{"formula": "Lu4Ag3LiTe8", "sg": "P-3m1", "xc": "PBEsol0", "remark": "doubtful: the result may owe much to the strain of another method's geometry", "theoretical bandgap energy [eV]": 1.90}
{"formula": "Co5Nb4Sb5", "sg": "I-4", "case": "neutral Co vacancy (V_Co) (7-fold site), 28-atom cell, chemical potentials of the pure elements", "xc": "HSE06", "remark": "doubtful: it includes the strain energy of another functional's geometry", "defect formation enthalpy ΔHf [eV]": 2.07}
{"formula": "UCs2Br6", "sg": "Fm-3m", "case": "(111) slab, 19.1 Å thick film", "xc": "HSE06", "conduction band minimum below the vacuum level [eV]": 3.18}
{"formula": "Zn2Y2Ca", "sg": "P4/mbm", "case": "(100) slab, 12.3 Å thick film", "xc": "HSE06", "near-Fermi-level density of states (DOS, window half-width ≈ 0.2 eV) [states/eV per atom]": 0.827}